Calculated properties

CaZn3W4O16 [P2] by r2SCAN+D3(BJ)-ATM => hole mass (harmonic mean over directions) 2.644 m_e
orthorhombic Hf1 Pt8 Zr3 [Immm, #71] by r2SCAN => formation energy -1.09 eV/atom
paramontroseite vanadium dioxide [Pnma, #62], (001) in-plane biaxial strain of -1% by MACE-MPA-0 (machine-learned potential) => lowest optical phonon at the zone centre (negative if imaginary) 51.19 cm⁻¹
InGa2NSb2 [Cm] by HSE06 => formation energy 0.03 eV/atom
tetragonal Ba1 Ca3 S4 [P4/mmm, #123], P = 2 GPa by r2SCAN+SOC => calculated smallest direct gap 2.391 eV
orthorhombic H3 Li2 Rb1 [Immm, #71] by r2SCAN (remark: doubtful) => mean electron effective mass 0.50 m_e
orthorhombic Al1 As1 Bi2 Ga3 P1 [Pmm2, #25] by PBEsol => shear modulus (Hill average) 29.06 GPa, Young's modulus (Hill average) 74.21 GPa, highest zone-centre vibration of the computed cell 373.1 cm⁻¹, energy of mixing from Ga3AlPAs3 and Ga3AlPBi3 in the Pmm2 structure 53.14 meV/atom, Poisson's ratio (Hill average) 0.277, longitudinal speed of sound in a polycrystal 3.953 km/s
Sc3Ru2Zn [P4/mmm] by PET-OMat-S (machine-learned potential) => bulk modulus 102 GPa
monoclinic C3 Nb2 W1 [Cm, #8] by r2SCAN+SOC => calculated band gap 0.00 eV
NaCdP [P4/nmm] by PBEsol => bulk modulus 42 GPa
Ga2S2Te [Cc], +3% uniaxial strain along [100], other dimensions held by HSE06 (remark: without LO-TO splitting) => highest zone-center phonon frequency 389 cm-1
tetragonal Cs1 H2 K4 Rb1 Te2 [I4/mmm, #139], [110] axis strained uniaxially by -1.5% by PBEsol (remark: without LO-TO splitting) => highest zone-center phonon frequency 856 cm-1
B2 CoFe, (110)-plane biaxial strain: +2.4%, cell clamped out of plane by MEAM (force field) => energy relative to the unstrained cell 19.86 meV/atom, mean in-plane stress, positive in tension 10.61 GPa
ScRhNiCd [F-43m] by PET-OMat-S (machine-learned potential) => lowest optical phonon at the zone centre (negative if imaginary) 139.3 cm⁻¹
trigonal Al3 Cu1 Pd2 [P-3m1, #164] by PBEsol => bulk modulus 159 GPa
rhombohedral Pd3 Si1 Zr2 [R-3m, #166] by PBEsol => formation energy -0.72 eV/atom
monoclinic Cu2 Pd1 [C2/m, #12], [100] axis strained uniaxially by +1.2% by r2SCAN => density of states within about 0.2 eV of the Fermi level 0.320 states/eV per atom, energy relative to the unstrained cell 0.476 meV/atom, uniaxial stress, positive in tension 1.037 GPa
3R-MoSSe [R3m] by rev-vdW-DF2 => volume 19.1 Å³/atom
CdGe2I6 [C2/m] by SCAN+rVV10 => calculated band gap 2.25 eV
monoclinic Cs2 Li1 Na1 O4 Zn2 [Cm, #8] by HSE06 => calculated band gap 3.51 eV
cubic inverse perovskite Ca3GeO, [001] axis strained uniaxially by +0.75% by PET-OMat-S (machine-learned potential) => energy relative to the unstrained cell 0.385 meV/atom, uniaxial stress, positive in tension 0.794 GPa
trigonal As1 Pd1 S4 V2 [P-3m1, #164] by PET-MAD-S 1.6 (machine-learned potential) => shear modulus (Hill average) 39.52 GPa, Young's modulus (Hill average) 104.8 GPa, elastic constant C11 164.7 GPa, elastic constant C12 59.91 GPa, elastic constant C13 36.24 GPa, elastic constant C33 339.9 GPa
monoclinic Li1 S1 Se1 Tl1 [Cc, #9] by TASK => mean electron effective mass 0.40 m_e
CsInTe [P3m1] by MS2 => formation energy -0.57 eV/atom
rhombohedral Mn4 S2 Te3 Zn1 [R3m, #160] by r2SCAN => formation energy -0.71 eV/atom
CaInSCl [R3m] by rVV10 (remark: without LO-TO splitting) => highest zone-center phonon frequency 251 cm-1
MgAl2SeSTe2 [P1] by r2SCAN => calculated band gap 2.35 eV
orthorhombic Al6 Co1 Ir2 Ti3 [Cmmm, #65], P = 15 GPa by r2SCAN => volume 13.4 Å³/atom
rhombohedral Ni5 Pb1 [R32, #155], with the lattice vectors of Pd5Pb by PBEsol+DMFT => largest lasting moment of a d shell in the paramagnet 0.532 μB, largest instantaneous moment of a d shell 1.036 μB, mass enhancement of the quasiparticles 3.285
tetragonal Co1 Ga1 Ni2 [P4/mmm, #123], [001] axis strained uniaxially by -2% by OFR2 => density of states within about 0.2 eV of the Fermi level 0.801 states/eV per atom, mean Fermi velocity 2.236 10⁵ m/s, spin polarisation near the Fermi level -73.05 %, largest spin moment on one atom 1.561 μB, energy relative to the unstrained cell 1.380 meV/atom, uniaxial stress, positive in tension -2.203 GPa
orthorhombic Ga1 N2 Sc1 [Cmmm, #65] by PBEsol => shear modulus (Hill average) 132.8 GPa, Young's modulus (Hill average) 329.4 GPa, Poisson's ratio (Hill average) 0.240, longitudinal speed of sound in a polycrystal 8.271 km/s, transverse speed of sound in a polycrystal 4.839 km/s
tetragonal Cu2 Mn1 Se4 Si1 [I-42m, #121], (001) in-plane biaxial strain of +1.6% by PBEsol => volume 21.2 Å³/atom